DFT results

* HfVO₃ (No. 161): HSE06 net spin moment 0.00 μ_B/atom
* HfOS (P213): r²SCAN net spin moment 0.00 μ_B/atom
* ScInO₃ (No. 161): r2SCANh net spin moment 0.00 μ_B/atom
* Ca₄BiSb₃ (No. 221): r²SCAN net spin moment 0.00 μ_B/atom
* CrPd (No. 63): r²SCAN net spin moment 0.00 μ_B/atom
* CoRu₃ (No. 187): r²SCAN net spin moment 0.41 μ_B/atom
* GeSbTe (No. 156): r2SCAN+rVV10 net spin moment 0.00 μ_B/atom
* Hg₂SnSe₄ (No. 82): r2SCAN+rVV10 net spin moment 0.00 μ_B/atom
* Nb₇In (No. 229): r2SCAN+rVV10 net spin moment 0.00 μ_B/atom
* Nb₄C₃N (No. 166): r²SCAN net spin moment 0.00 μ_B/atom
* Ti₃WN₄ (No. 221): r²SCAN net spin moment 0.00 μ_B/atom
* PtHgSb (No. 216): r2SCAN+rVV10 net spin moment 0.00 μ_B/atom
* BaZn₂Ga₂N₄ (No. 84): r²SCAN net spin moment 0.00 μ_B/atom
* BeB2CN4 (Pmn21): HSE06 net spin moment 0.00 μ_B/atom
* Sc4Mg9N3 (R-3m): r²SCAN net spin moment 0.00 μ_B/atom
* CaCu₂GeTe₄ (No. 121): HSE06 net spin moment 0.00 μ_B/atom
* LuCuO3 (Pbcm): r2SCAN+U net spin moment 0.00 μ_B/atom
* AgFe2Se3 (Pnma): r²SCAN net spin moment 0.00 μ_B/atom
* BaMg6Si2As2 (R-3m): r²SCAN net spin moment 0.00 μ_B/atom
* CaIn₄Te₃ (No. 140): HSE06 net spin moment 0.00 μ_B/atom
* CuScTiBSe₂ (No. 156): r²SCAN net spin moment 0.00 μ_B/atom
* PbBi₂Se₄ (No. 166): HSE06+D3 net spin moment 0.00 μ_B/atom
* Sr4Cu2O7 (P4/mbm): r2SCAN+U net spin moment 0.00 μ_B/atom
* Mg₂ZnN₂ (No. 194): r²SCAN net spin moment 0.00 μ_B/atom
* NdLuSc₂O₆ (No. 73): r²SCAN (remark: 4f moments left out) net spin moment 0.00 μ_B/atom
* indium(III) selenide (No. 8): r2SCAN+rVV10 net spin moment 0.00 μ_B/atom
* V₂WO₆ (No. 162): r2SCAN+U (remark: the magnetic order is undecided) net spin moment 0.00 μ_B/atom
* arsenopyrite (iron arsenic sulfide): r2SCAN+rVV10 net spin moment 0.00 μ_B/atom
* Pd5CuHg3 (I4mm): r²SCAN net spin moment 0.00 μ_B/atom
* beta-V2N (P-31m): r²SCAN net spin moment 0.00 μ_B/atom
* Co2Mn10S7 (P-4m2): r²SCAN net spin moment 0.00 μ_B/atom
* BiGaO₃ (No. 38): r²SCAN net spin moment 0.00 μ_B/atom